Computed values

Q: What does r2SCAN meta-GGA give for a Zn atom (bonded to 4 O; 3.66 Å from the defect) at interstitial H (charge -1; as a hydroxyl; nearest metals Zn at 2.3 Å, Zn at 2.5 Å, Zn at 2.7 Å, In at 2.7 Å and In at 2.7 Å) in a-InZnO (In:Zn = 1:3) (remark: not checked against measurements; a learned potential made the glass; it may ionize in a larger cell; metals trap two of the electrons, and in HSE06 such forms are almost never as stable as charge +1; without the cell's charged background, about 0.2 eV higher per unit of positive charge; with the core hole its sign may differ)?
A: The initial-state Zn 1s binding-energy shift (relative to its element's mean in the defect-free film) is -0.34 eV and the initial-state Zn 1s binding-energy shift (relative to the same atom without the defect) is -0.04 eV.

Q: What does r2SCAN meta-GGA give for a Zn atom (neighbours O at 1.89, 1.90, 2.07 and 2.12 Å; nearest metal Zn at 2.89 Å; 2.42 Å from the defect) at interstitial H (charge +1; as a hydroxyl; nearest metals Zn at 2.4 Å, Zn at 2.5 Å, In at 2.7 Å, In at 2.7 Å and Zn at 3.0 Å) in a-InZnO (In:Zn = 1:2) (remark: not checked against measurements; a learned potential made the glass; without the cell's charged background, about 0.2 eV higher per unit of positive charge; with the core hole its sign may differ)?
A: The initial-state Zn 1s binding-energy shift (relative to its element's mean in the defect-free film) is 0.49 eV and the initial-state Zn 1s binding-energy shift (relative to the same atom without the defect) is 0.37 eV.

Q: What does r2SCAN meta-GGA give for a Zn atom (bonded to 5 O; 3.25 Å from the defect) at an O vacancy (charge +2; the missing O was bonded to 4 In; nearest metals In at 1.8 Å, In at 2.4 Å, In at 2.9 Å, In at 3.0 Å and Zn at 3.2 Å) in a-InZnO (In:Zn = 5:1) (remark: not checked against measurements; a learned potential made the glass; without the cell's charged background, about 0.2 eV higher per unit of positive charge; with the core hole its sign may differ)?
A: The initial-state Zn 1s binding-energy shift (relative to its element's mean in the defect-free film) is -0.39 eV and the initial-state Zn 1s binding-energy shift (relative to the same atom without the defect) is 0.19 eV.

Task: estimate the r2SCAN meta-GGA result for a Zn atom (bonded to 4 O; 3.27 Å from the defect) at an O vacancy (charge +2; the missing O was bonded to 2 In and 1 Ga; nearest metals In at 2.1 Å, In at 2.4 Å, Ga at 2.8 Å, Ga at 3.1 Å and Zn at 3.3 Å) in amorphous phase of In-Ga-Zn-O with 2:3:1 cation stoichiometry (remark: not checked against measurements; a learned potential made the glass; includes a lasting rearrangement of the glass; without the cell's charged background, about 0.2 eV higher per unit of positive charge; with the core hole its sign may differ).
Answer: initial-state Zn 1s binding-energy shift (relative to its element's mean in the defect-free film) -0.15 eV and initial-state Zn 1s binding-energy shift (relative to the same atom without the defect) -0.14 eV

Task: estimate the r2SCAN meta-GGA result for a Zn atom (bonded to 4 O; 2.68 Å from the defect) at interstitial H (charge +1; as a hydroxyl; nearest metals Ga at 2.4 Å, Zn at 2.4 Å, Zn at 2.7 Å, In at 3.0 Å and In at 3.2 Å) in amorphous phase of In-Ga-Zn-O with 3:1:1 cation stoichiometry (remark: not checked against measurements; a learned potential made the glass; without the cell's charged background, about 0.2 eV higher per unit of positive charge; with the core hole its sign may differ).
Answer: initial-state Zn 1s binding-energy shift (relative to its element's mean in the defect-free film) -0.23 eV and initial-state Zn 1s binding-energy shift (relative to the same atom without the defect) 0.21 eV

Q: What does r2SCAN meta-GGA give for a Zn atom (bonded to 4 O; 2.82 Å from the defect) at interstitial H (charge -1; as H on metal; nearest metals Zn at 1.7 Å, Zn at 1.8 Å, Zn at 2.8 Å, Zn at 3.3 Å and Zn at 3.4 Å) in a-GaZnO (Ga:Zn = 1:5) (remark: not checked against measurements; a learned potential made the glass; usually not the lowest form at this charge; without the cell's charged background, about 0.2 eV higher per unit of positive charge; with the core hole its sign may differ)?
A: The initial-state Zn 1s binding-energy shift (relative to its element's mean in the defect-free film) is -0.12 eV and the initial-state Zn 1s binding-energy shift (relative to the same atom without the defect) is 0.01 eV.

Task: estimate the r2SCAN meta-GGA result for a Zn atom (bonded to 4 O; 3.00 Å from the defect) at interstitial H (charge -1; as H on metal; nearest metals Ga at 1.6 Å, Ga at 2.7 Å, Zn at 3.0 Å, Zn at 3.0 Å and Ga at 3.1 Å) in a-GaZnO (Ga:Zn = 2:1) (remark: not checked against measurements; a learned potential made the glass; usually not the lowest form at this charge; without the cell's charged background, about 0.2 eV higher per unit of positive charge; with the core hole its sign may differ).
Answer: initial-state Zn 1s binding-energy shift (relative to its element's mean in the defect-free film) -0.81 eV and initial-state Zn 1s binding-energy shift (relative to the same atom without the defect) 0.06 eV

Task: estimate the r2SCAN meta-GGA result for a Zn atom (bonded to 4 O; 2.47 Å from the defect) at an O vacancy (charge 0; the missing O was bonded to 2 In and 2 Zn; nearest metals In at 1.6 Å, Zn at 1.8 Å, In at 2.3 Å, Zn at 2.5 Å and Zn at 3.4 Å) in amorphous phase of In-Ga-Zn-O with 2:1:3 cation stoichiometry (remark: not checked against measurements; a learned potential made the glass; with the core hole its sign may differ).
Answer: initial-state Zn 1s binding-energy shift (relative to its element's mean in the defect-free film) 0.31 eV and initial-state Zn 1s binding-energy shift (relative to the same atom without the defect) 0.45 eV

Task: estimate the r2SCAN meta-GGA result for a Zn atom (bonded to 4 O; 3.72 Å from the defect) at an O vacancy holding one H (charge -1; as H on metal; the missing O was bonded to 2 In and 2 Zn; nearest metals Zn at 1.9 Å, In at 2.1 Å, Zn at 2.7 Å, In at 3.0 Å and Ga at 3.2 Å) in amorphous phase of In-Ga-Zn-O with 1:1:2 cation stoichiometry (remark: not checked against measurements; a learned potential made the glass; metals trap two of the electrons, and in HSE06 such forms are almost never as stable as charge +1; without the cell's charged background, about 0.2 eV higher per unit of positive charge; with the core hole its sign may differ).
Answer: initial-state Zn 1s binding-energy shift (relative to its element's mean in the defect-free film) 0.45 eV and initial-state Zn 1s binding-energy shift (relative to the same atom without the defect) 0.04 eV

Q: What does r2SCAN meta-GGA give for a Zn atom (neighbours O at 1.91, 1.91 and 2.06 Å; H at 1.64 Å; nearest metal Ga at 3.01 Å; 1.64 Å from the defect) at an O vacancy with one H 2.6 Å away (charge -1; as H on metal; the missing O was bonded to 3 In and 1 Zn; the metals nearest to the vacant site are Ga at 1.7 Å, In at 1.7 Å, In at 2.5 Å, In at 2.9 Å and Zn at 3.2 Å) in amorphous In-Ga-Zn oxide (In:Ga:Zn = 4:1:1) (remark: not checked against measurements; a learned potential made the glass; metals trap two of the electrons, and in HSE06 such forms are almost never as stable as charge +1; without the cell's charged background, about 0.2 eV higher per unit of positive charge; with the core hole its sign may differ)?
A: The initial-state Zn 1s binding-energy shift (relative to its element's mean in the defect-free film) is 0.04 eV and the initial-state Zn 1s binding-energy shift (relative to the same atom without the defect) is 0.43 eV.

Task: estimate the r2SCAN meta-GGA result for a Zn atom (bonded to 4 O; 3.95 Å from the defect) at interstitial H (charge -1; as a hydroxyl; nearest metals Zn at 2.6 Å, Zn at 2.6 Å, Zn at 2.6 Å, Ga at 2.6 Å and Zn at 2.8 Å) in amorphous phase of In-Ga-Zn-O with 1:3:6 cation stoichiometry (remark: not checked against measurements; a learned potential made the glass; it may ionize in a larger cell; metals trap two of the electrons, and in HSE06 such forms are almost never as stable as charge +1; includes a lasting rearrangement of the glass; without the cell's charged background, about 0.2 eV higher per unit of positive charge; with the core hole its sign may differ).
Answer: initial-state Zn 1s binding-energy shift (relative to its element's mean in the defect-free film) 0.09 eV and initial-state Zn 1s binding-energy shift (relative to the same atom without the defect) -0.14 eV

Task: estimate the r2SCAN meta-GGA result for a Zn atom (bonded to 3 O and 1 H; to 4 O without the defect; 1.81 Å from the defect) at an O vacancy holding one H (charge +1; as H on metal; the missing O was bonded to 1 Ga and 2 Zn; nearest metals Ga at 1.8 Å, Zn at 2.1 Å, Zn at 2.8 Å, Zn at 3.2 Å and Zn at 3.3 Å) in amorphous phase of In-Ga-Zn-O with 1:1:4 cation stoichiometry (remark: not checked against measurements; a learned potential made the glass; without the cell's charged background, about 0.2 eV higher per unit of positive charge; with the core hole its sign may differ).
Answer: initial-state Zn 1s binding-energy shift (relative to its element's mean in the defect-free film) 0.81 eV and initial-state Zn 1s binding-energy shift (relative to the same atom without the defect) 0.90 eV